Calculated properties

zinc-blende CdTe [F-43m], Sb on Te's site, with the pure elements as reservoirs / rev-vdW-DF2 with HSE06 band edges (remark: not checked against measurements) / defect formation energy at mid-gap: 1.41 eV / ground-state defect charge for EF − EV = Eg/2: -1 e
ZnO, substitutional N on the O site paired with substitutional Ag on the Zn site, charge +2, spin 1, about Cs symmetry, nucleus: N with 1 O at 1.26 Å, 1 Zn at 2.05 Å and 1 Ag at 2.13 Å, part of the defect and with the most spin / DD-PBE0 on HSE06 geometries / ¹⁴N isotropic hyperfine coupling constant: 19.2 MHz / nitrogen-14 anisotropic hyperfine parameter (A∥ − a)/2: -16.5 MHz / ¹⁴N quadrupole coupling constant e²qQ/h: 2.03 MHz / integrated spin magnetization in the atom's Voronoi volume: 1.123 electrons